First-principles data

[HSE06 on r2SCAN+rVV10 geometries] wurtzite Al0.75Sc0.25N with Ti on 12.5% of the cation sites and compensating vacancies on 4.17% of the cation sites, stress-free, one quasi-random Al28Sc12Ti6N48 cell, lowest unconstrained path found for polarization reversal in 48 formula units (remark: the saddle is unconfirmed): calculated bandgap energy (at the transition state) = 2.4 eV
[HSE06 on r2SCAN+rVV10 geometries] Ruddlesden–Popper Sr3Ti2O7: calculated bandgap energy = 3.5 eV [experiment: band gap 3.2 eV (layered perovskite)]
[HSE06 hybrid DFT] tetragonal (P42/nmc) HfO2 with Gd on 12.5% of the cation sites and Ta on 12.5% of the cation sites, stress-free, one quasi-random Hf24Gd4Ta4O64 cell (remark: not checked against measurements; the tetragonal cell is distorted, and is tetragonal only on average; 4f levels left out): calculated bandgap energy (counting any defect levels) = 5.3 eV
[DFT (PBEsol)] B-doped wurtzite GaN with B on 16.7% of cation sites, (0001) film, εxx = εyy = +2%, single SQS cell (Ga40B8N48) (remark: the same calculation in HSE06 missed its lab check): calculated bandgap energy (counting any defect levels) = 1.8 eV
[r2SCAN+rVV10] wurtzite AlN co-doped with Mg (37.5% of cation sites) and Mo (12.5% of cation sites), cell and ions relaxed to zero stress, single Al24Mg18Mo6N48 SQS cell (remark: the same calculation in HSE06 missed its lab check; an electronic state is unsure): calculated bandgap energy (counting any defect levels) = 0.0 eV
[HSE06 on r2SCAN+rVV10 geometries] antipolar Pbca ZrO2 co-doped with 6.25% Al and 6.25% Sc on the cation sublattice and charge-compensated by 3.12% vacancies on the O sublattice, cell and ions relaxed to zero stress, single Zr28Al2Sc2O62 SQS cell (remark: not checked against measurements): calculated bandgap energy (counting any defect levels) = 5.2 eV
[HSE06 on r2SCAN+rVV10 geometries] m-Hf0.5Zr0.5O2 (space group P21/c) with substitutional La at 3.12% and Y at 3.12% of cation sites plus charge-compensating vacancies at 1.56% of O sites, cell and ions relaxed to zero stress, single Hf15Zr15LaYO63 SQS cell (remark: not checked against measurements): calculated bandgap energy (counting any defect levels) = 5.0 eV
[DFT-LDA] vacancy-compensated Yb-doped Hf0.5Zr0.5O2 (monoclinic, P21/c) with 18.8% Yb on cation sites and 4.69% vacancies on O sites, cell and ions relaxed to zero stress, single Hf13Zr13Yb6O61 SQS cell (remark: not checked against measurements; the monoclinic phase is strongly distorted; 4f levels left out): calculated bandgap energy (counting any defect levels) = 3.6 eV
[DFT-LDA] ZrO2 (Pca2₁) doped with Ce at 6.25% of the cation sublattice, cell and ions relaxed to zero stress, single Zr30Ce2O64 SQS cell (remark: not checked against measurements): calculated bandgap energy (counting any defect levels) = 2.1 eV
[HSE06 on r2SCAN+rVV10 geometries] HfO2 (Pca2₁) doped with Sn at 3.12% of the cation sublattice, zero external stress, single Hf31SnO64 SQS cell, concerted ferroelectric switching via tetragonal geometry: calculated bandgap energy (at the transition state) = 5.9 eV
[HSE06 on r2SCAN+rVV10 geometries] perovskite SrTiO3 with 1 W for Ti and 1 Sr vacancy in 4 formula units, lowest arrangement found, stress-free, space group P1 (remark: not checked against measurements): calculated bandgap energy = 2.6 eV
[DFT (PBEsol)] wurtzite AlN with In on 8.33% of the cation sites and Y on 8.33% of the cation sites, stress-free, one quasi-random Al40In4Y4N48 cell (remark: the same calculation in HSE06 missed its lab check): calculated bandgap energy (counting any defect levels) = 2.9 eV
[HSE06 on r2SCAN+rVV10 geometries] O-deficient t-Hf0.5Zr0.5O2 (P42/nmc) with 1.56% of O sites vacant and uncompensated, 0% biaxial strain relative to the polar phase's (111) plane, lowest-energy orientation for this phase, one Hf16Zr16O63 SQS cell (remark: not checked against measurements): calculated bandgap energy (counting any defect levels) = 2.3 eV
[HSE06 on r2SCAN+rVV10 geometries] polar orthorhombic (Pca21) ZrO2 with Nb on 12.5% of the cation sites and compensating vacancies on 3.12% of the cation sites, stress-free, one quasi-random Zr27Nb4O64 cell (remark: not checked against measurements): calculated bandgap energy (counting any defect levels) = 4.5 eV
[HSE06 hybrid DFT] (Ga, Nb)-codoped t-ZrO2 (P42/nmc) with dopants on 3.12% and 3.12% of cation sites, respectively, cell and ions relaxed to zero stress, single Zr30GaNbO64 SQS cell (remark: not checked against measurements): calculated bandgap energy (counting any defect levels) = 5.0 eV
[HSE06 on r2SCAN+rVV10 geometries] zb-Al0.75Sc0.25N:In with In on 16.7% of cation sites, cell and ions relaxed to zero stress, single Al28Sc12In8N48 SQS cell (remark: this method missed its lab check): calculated bandgap energy (counting any defect levels) = 3.9 eV
[r2SCAN meta-GGA] vacancy-compensated Ga-doped ZrO2 (monoclinic, P21/c) with 12.5% Ga on cation sites and 3.12% vacancies on O sites, -2% biaxial strain relative to the polar phase's (001) plane, lowest-energy orientation for this phase, one Zr28Ga4O62 SQS cell (remark: not checked against measurements): calculated bandgap energy (counting any defect levels) = 4.2 eV
[HSE06 on r2SCAN+rVV10 geometries] monolayer H-WTe2 on a polar monolayer of α-In2Se3, 2×2 on √3×√3 cells, rotated by 30°, the polar layer strained to fit, the polar layer's dipole towards H-WTe2, which lies on its fourfold side (remark: not checked against measurements): calculated bandgap energy = 1.0 eV
[DFT-LDA] vacancy-compensated Sc-doped Hf0.5Zr0.5O2 (monoclinic, P21/c) with 6.25% Sc on cation sites and 1.56% vacancies on O sites, -2% biaxial strain relative to the polar phase's (001) plane, lowest-energy orientation for this phase, one Hf15Zr15Sc2O63 SQS cell (remark: not checked against measurements): calculated bandgap energy (counting any defect levels) = 3.5 eV
[r2SCAN+rVV10] Hf0.5Zr0.5O2 in the tetragonal P42/nmc phase with 3.12% titanium substitution on the cation sublattice, cell and ions relaxed to zero stress, single Zr16Hf15TiO64 SQS cell (remark: not checked against measurements): calculated bandgap energy (counting any defect levels) = 3.9 eV
[HSE06 on r2SCAN+rVV10 geometries] tetragonal (P42/nmc) ZrO2 with Lu on 6.25% of the cation sites and compensating vacancies on 1.56% of the O sites, clamped to the polar phase's (001) plane at 0% biaxial strain, in its own lowest orientation, one quasi-random Zr30Lu2O63 cell (remark: not checked against measurements): calculated bandgap energy (counting any defect levels) = 5.5 eV
[HSE06 on r2SCAN+rVV10 geometries] rutile TiO2 with 2 Ti replaced by Ga and 1 oxygen vacancy in a supercell of 8 formula units, most stable configuration found, (110)-oriented film pseudomorphic on RuO2, P1 symmetry (remark: not checked against measurements; for one orientation of the dopants): calculated bandgap energy = 3.6 eV
[HSE06 on r2SCAN+rVV10 geometries] monoclinic (P21/c) Hf0.5Zr0.5O2 with Y on 6.25% of the cation sites, Gd on 6.25% of the cation sites and compensating vacancies on 3.12% of the O sites, stress-free, one quasi-random Hf14Zr14Y2Gd2O62 cell (remark: not checked against measurements; 4f levels left out): calculated bandgap energy (counting any defect levels) = 5.2 eV
[HSE06 on r2SCAN+rVV10 geometries] α-PbO2-type TiO2 with 2 Dy for Ti and 1 O vacancy in 8 formula units, lowest arrangement found, stress-free, space group P1 (remark: not checked against measurements; the α-PbO2-type cell is probably only metastable; the α-PbO2-type cell is partly reconstructed; the α-PbO2-type cell's phonons weren't tested; 4f levels left out): calculated bandgap energy = 4.5 eV
[DD-PBE0 on r2SCAN+rVV10 geometries] Sr2TiO4 (Ruddlesden-Popper), epitaxial (001) film fully strained on LaNiO3, I4/mmm phase (remark: not checked against measurements): calculated bandgap energy = 3.9 eV
[HSE06 hybrid DFT] polar Pca2₁ Hf0.5Zr0.5O2 with cation-site fractions of 3.12% Y and 3.12% Ta, cell and ions relaxed to zero stress, single Hf15Zr15YTaO64 SQS cell (remark: not checked against measurements): calculated bandgap energy (counting any defect levels) = 5.4 eV
[HSE06 on r2SCAN+rVV10 geometries] rock salt-type AlN:Ca,V (25% Ca, 12.5% V, relative to all cations), cell and ions relaxed to zero stress, single Al30Ca12V6N48 SQS cell (remark: this method missed its lab check): calculated bandgap energy (counting any defect levels) = 2.2 eV
[HSE06 on r2SCAN+rVV10 geometries] P42/nmc tetragonal HfO2, Ba on 3.12% of cation sites, compensating O vacancies on 1.56% of O sites, +2% biaxial strain relative to the polar phase's (111) plane, lowest-energy orientation for this phase, one Hf31BaO63 SQS cell (remark: not checked against measurements; the tetragonal cell is distorted, and is tetragonal only on average): calculated bandgap energy (counting any defect levels) = 5.9 eV
[optB86b-vdW] bilayer of MoSSe (S-Mo-Se from the bottom) in AbA CaC stacking, stacking notation starts at the bottom, capitals mark anions (remark: not checked against measurements): calculated bandgap energy = 0.9 eV
[r2SCAN+rVV10] P42/nmc-phase Hf0.5Zr0.5O2 with 6.25% Al cation substitution, charge-compensated by vacancies on 1.56% of O sites, plus uncompensated vacancies on another 3.12% of O sites, cell and ions relaxed to zero stress, single Hf15Zr15Al2O61 SQS cell (remark: not checked against measurements): calculated bandgap energy (counting any defect levels) = 1.4 eV
[DFT (PBEsol)] In-doped wurtzite Ga0.75Sc0.25N with In on 4.17% of cation sites, cell and ions relaxed to zero stress, single Ga34Sc12In2N48 SQS cell (remark: the same calculation in HSE06 missed its lab check): calculated bandgap energy (counting any defect levels) = 2.2 eV
[DFT-LDA] layered hexagonal (held flat) AlN with Gd on 8.33% of the cation sites, clamped to the wurtzite phase's (0001) plane at +1% biaxial strain, one quasi-random Al44Gd4N48 cell (remark: the same calculation in HSE06 missed its lab check; 4f levels left out): calculated bandgap energy (counting any defect levels) = 2.4 eV